DFT results

Ca2ZnSn (space group Fm-3m), keeping the Ca2HgSn lattice by r2SCAN meta-GGA → spectral reflectance at 589 nm 60.29 %, real refractive index (589 nm) 1.992, extinction coefficient κ (λ = 589 nm) 3.334, real refractive index (193 nm) 0.625, extinction coefficient κ (λ = 193 nm) 1.533